A Zn atom (bonded to 4 O at 1.92 to 2.03 Å) in amorphous In-Ga-Zn-O (In:Ga:Zn = 1:3:6) (defect-free, melt-quenched sample 8) was studied in DFT-r2SCAN (remark: such values missed their lab check; a learned potential made the glass), where its quadrupole coupling C_Q of ⁶⁷Zn equals 16.0 MHz and its field-gradient asymmetry η equals 0.63.
Within r²SCAN+rVV10, a free-standing (001) film of 6 cation layers cut from polar orthorhombic (Pca21) ZrO2 (polar axis c, 1×2 cell, with 2 × (OH⁻ added on the positive face and H⁺ added on the negative face), doped with 1 Y for Zr and 1 interstitial H per 53 Å² cell, dopants in the outermost cation layer at the polarization's negative face) (remark: not checked against measurements) is found to have a mean change on doping in the bond vectors of cation layer 1 (counted from the polarization's positive face) of 0.00 Å, a mean change on doping in the bond vectors of cation layer 2 (counted from the polarization's positive face) of 0.01 Å, a mean change on doping in the bond vectors of cation layer 3 (counted from the polarization's positive face) of 0.02 Å, a mean change on doping in the bond vectors of cation layer 4 (counted from the polarization's positive face) of 0.05 Å, a mean change on doping in the bond vectors of cation layer 5 (counted from the polarization's positive face) of 0.17 Å and a mean change on doping in the bond vectors of cation layer 6 (counted from the polarization's positive face) of 0.25 Å.
CHNH* → HCN* + H* on Pt(111) was studied in harmonic transition-state theory on rev-vdW-DF2 (remark: this method missed its lab check on barriers), where its log10 of the forward rate constant in s⁻¹ (200 °C) equals 1.3, its log10 of the forward rate constant in s⁻¹ (300 °C) equals 3.4, its log10 of the forward rate constant in s⁻¹ (400 °C) equals 4.9 and its log10 of the backward rate constant in s⁻¹ (300 °C, per site at unit coverages) equals 5.9.
the gas-phase protolysis SiCl(CH3)3 + HI → SiClI(CH3)2 + CH4 was studied in transition-state theory with Eckart tunneling on PBE0-D3(BJ)//ωB97X-D3(BJ) (remark: the same calculation in ωB97M-V missed its lab check on rates), where its log10 of the rate constant in cm³ molecule⁻¹ s⁻¹ (100 °C, high-pressure limit) equals -31.9, its log10 of the rate constant in cm³ molecule⁻¹ s⁻¹ (200 °C, high-pressure limit) equals -28.0, its log10 of the rate constant in cm³ molecule⁻¹ s⁻¹ (300 °C, high-pressure limit) equals -25.4 and its log10 of the rate constant in cm³ molecule⁻¹ s⁻¹ (400 °C, high-pressure limit) equals -23.6.
Within DFT-r2SCAN, a (101)-oriented surface of SiO$_{2}$ [#92] (α-cristobalite structure, 16.1 Å slab, relaxed in the 1×1 cell, cut between atomic planes 0.43 Å apart, with O outermost on both sides, for the O atom 1.15 Å below the outermost atom) (remark: may depend on the slab's thickness; the slab may have begun to change phase, so it may depend on the thickness; the clean faces are a reconstruction, which may need heat to form) is found to have an outward displacement from the bulk site of 0.01 Å, a lateral displacement from the bulk site of 1.43 Å, a Bader charge of -1.63 e and a shortest O-Si distance of 1.614 Å.
gaseous GeCl3(OMe) (name: trichloro(methoxy)germane) was studied in binary-encounter-Bethe (BEB) theory on G0W0 levels//ωB97X-D3(BJ) (remark: not checked against measurements), where its electron-impact ionization rate coefficient (Maxwellian electrons, kT = 2 eV) equals 2.3e-16 m³/s, its electron-impact ionization rate coefficient (Maxwellian electrons, kT = 3 eV) equals 2.5e-15 m³/s, its electron-impact ionization rate coefficient (Maxwellian electrons, kT = 5 eV) equals 1.9e-14 m³/s and its electron-impact ionization rate coefficient (Maxwellian electrons, kT = 10 eV) equals 1.1e-13 m³/s.
Within PBEsol on r²SCAN geometries, interstitially incorporated W in amorphous SiO$_{2}$ (q = 0, ensemble mean over amorphous models, lowest-energy site in each) (remark: not checked against measurements; a learned potential made the glass; this method may prefer other sites) is found to have a solution energy (against bulk W) of 5.80 eV and a solution energy (against a free W atom) of -3.35 eV.
Al-site Nb (Nb$_\text{Al}$) in sapphire (Al$_{2}$O$_{3}$) (charge +1, spin 1/2, about C1 symmetry, nucleus: Al with 6 O at 1.82 to 2.01 Å, 2.87 Å from the atom with the most spin) was studied in DD-PBE0 on HSE06 geometries, where its quadrupole coupling eQVzz/h of ²⁷Al equals -2.64 MHz and its net spin on the atom (in its Voronoi cell) equals 0.004 electrons.
Within PBEsol ΔSCF on r²SCAN+rVV10 geometries, a Cl atom (bonded to Si, and to Ir of the surface) of intact adsorbed SiMeCl3 on Ir(111) surface with a 1/4 ML (2×2) oxygen overlayer in fcc hollow sites (coverage = 0.98/nm2) (remark: its lab check passed, but had no case like this; at best metastable, as a reacted form is lower) is found to have a core-level Cl 2p3/2 binding energy (from the Fermi level, calibrated to one measured line) of 199.51 eV.
A free-standing 0.57 nm thick (001) film of TaP [I41md] (4 atomic layers, unlike faces with the top one Ta-terminated, with 9 N atoms/nm² adsorbed in an ordered layer on the top face, 300 K, current along the more conductive in-plane <100> axis) was studied in RPBE on rescaled r²SCAN geometries (remark: not checked against measurements), where its ballistic conductance per width equals 6.49 G₀/nm, its ballistic conductance per cross-sectional area equals 0.876 ×10¹⁵ S/m², its ratio to the bulk's ballistic conductance per area equals 17.4 and its ratio to the bulk's conductivity (at the same constant relaxation time) equals 12.6.
one Cs atom on free-standing monolayer 1T-PtSe2 with one Pt vacancy was studied in HSE06+rVV10 on r²SCAN+rVV10 geometries (remark: the same calculation in r2SCAN+rVV10 missed its lab check; a much deeper state that heals the lattice may be missing), where its binding energy (at its deepest site, against the free atom, positive if bound) equals 3.26 eV and its energy relative to an adatom on the pristine sheet (at its deepest site) equals -1.13 eV.
P on Ti's site in amorphous Ti47N33O20 (mean over sites) was studied in RPBE on r²SCAN geometries (remark: not checked against measurements; a learned potential made the glass; sites were chosen for an easy hop of the host's atom), where its barrier to hop into a neighbouring Ti vacancy equals 0.86 eV.
The adsorbed product of the step N2H4 → NH2* + NH2* (N2H4 dissociates at its N-N bond) on bare W(110) (coverage 0.88 per nm²) was studied in r²SCAN on r²SCAN+rVV10 geometries (remark: the product may have lower forms), where its work function with the adsorbate equals 4.23 eV.
Within RPBE on rescaled r²SCAN geometries, H bound to the Si vacancy in NiSi$_{2}$ [#225] (H adjacent to 1 Ni and 1 Si) (remark: not checked against measurements) is found to have a binding energy of interstitial H to the vacancy (positive if they attract, without zero-point energy) of 1.18 eV and a binding energy of interstitial H to the vacancy (positive if they attract, with zero-point energy from r2SCAN) of 1.13 eV.
the isolated Sb adatom on Ag(111) at an A step (square microfacet) was studied in transition-state theory on r²SCAN+rVV10 (remark: this method missed its lab check on barriers), where its rate per path of descending the step by a hop (25 °C) equals 6.6 s⁻¹, its rate per path of descending the step by a hop (100 °C) equals 1300 s⁻¹, its rate per path of descending the step by a hop (250 °C) equals 500000 s⁻¹ and its rate per path of descending the step by a hop (400 °C) equals 1.4e+07 s⁻¹.
Within PBEsol ΔSCF on HSE06 geometries, an In atom (bonded to 5 O at 2.06 to 2.22 Å and 1 Cl at 2.45 Å; bonded to the added Cl; 4.0 Å into the bixbyite In2O3 from the interface) at an O vacancy with added Cl (charge +1; 2.5 Å into the bixbyite In2O3 from the interface) in a stack of a-Al$_{2}$O$_{3}$ on bixbyite-type In$_{2}$O$_{3}$(001) (remark: atoms' shifts narrowly missed their lab check; one small model of the interface; includes a wider rearrangement of the stack) is found to have a core-level In 3d binding-energy shift (relative to the mean line inside the bixbyite In2O3 without the defect) of 0.50 eV, an initial-state part of the In 3d shift (relative to the mean line inside the bixbyite In2O3 without the defect) of 0.57 eV and a final-state (screening) part of the In 3d shift (relative to the mean line inside the bixbyite In2O3 without the defect) of -0.07 eV.
gaseous SiFBrI2 (name: bromofluorodiiodosilane) was studied in G0W0@ωB97X-D3(BJ)//ωB97X-D3(BJ), where its binding energy of occupied level 7 (counted from the highest, with levels of like energy grouped) equals 12.8 eV, its binding energy of occupied level 8 (counted from the highest, with levels of like energy grouped) equals 13.0 eV, its binding energy of occupied level 9 (counted from the highest, with levels of like energy grouped) equals 15.5 eV, its binding energy of occupied level 10 (counted from the highest, with levels of like energy grouped) equals 16.6 eV and its binding energy of occupied level 11 (counted from the highest, with levels of like energy grouped) equals 18.8 eV.
the Mo$_{3}$Si(110) surface reaction SiH$_{3}$Cl* → SiH$_{3}$* + Cl* (Si-terminated slab, 8.9 at./nm² of preadsorbed Si) (supercell area of 1.35 nm²) was studied in optB88-vdW//rev-vdW-DF2 (remark: the same calculation in rev-vdW-DF2 missed its lab check on clean surfaces' barriers), where its activation barrier from the adsorbed reactant equals 0.55 eV, its reverse activation barrier from the separately adsorbed products equals 1.33 eV and its energy of the transition state relative to the gas-phase reactant equals 0.07 eV.
Within ωB97M-V//r²SCAN+rVV10, the reaction Sn(CH3COO)* + F* + CH3COOH(g) → Sn(CH3COO)2* + HF(g) at a top Sn atom (originally bonded to 6 F) on SnF$_{4}$ (001) surface (1.65 nm² supercell) (remark: not checked against measurements) is found to have a reaction energy of the ligand's uptake of 0.00 eV.
A C–C defect pair (C$_\text{Si}$–C$_\text{Si}$) in diamond cubic Si (spin magnetic moments of 1 and 0 μB in charge states -1 and -2, respectively) was studied in DFT-r2SCAN (remark: the pair isn't bound at some charges; from an extrapolated curve; such barriers missed their lab check, and real ones can be far lower), where its classical capture barrier from the configuration-coordinate curves (hole capture at charge -2) equals 1.47 eV.
The Cu interstitial (Cu$_\text{i}$) in luzonite Ga$_{0.75}$Al$_{0.25}$As [#215] (chemically ordered alloy) was studied in r²SCAN with HSE06 band edges (remark: a lower state may be missing), where its highest stable charge equals 1 e.
An ordered monolayer of the carboxylic acid C13H26O2 (R-COOH → RCOO* + ½ H2, R = dodecyl) on bare Ti(0001) surface (3.85 × 10¹⁴ molecules/cm², 2 per cell) was studied in r²SCAN+rVV10 on rev-vdW-DF2 geometries (remark: not checked against measurements; r2SCAN+rVV10's magnetism here may be an artefact), where its work function of the uncoated surface equals 4.62 eV.
Within DFT-r2SCAN, the palladium impurity at the asymmetric Σ9 CSL boundary on (111)/(-1-15), tilted about [1-10], in fcc Cu (Γ = 1/1.00 atoms/nm²) (remark: not checked against measurements) is found to have a free-surface segregation energy from a substitutional site in bulk Cu (negative if bound) (solute at its most stable site on either fracture surface) of -0.25 eV.
the fourth transition state in the aqueous cleavage of the Si-N bond of Si(SiH3)2(NH2)-NHSiH3 (a cluster model of silicon-rich nitride) by HF2⁻ (3 further explicit waters, etchant at 1 mol/L, associative path; at this point: H transfer) was studied in B3LYP-D4/C-PCM, where its Si-N distance (bond to the leaving group) equals 2.069 Å and its magnitude of the imaginary frequency equals 991 cm-1.